[DFT-r2SCAN] ZnRh2Mg [Fm-3m]: electron-phonon resistivity at 300 K = 5.8 μΩ cm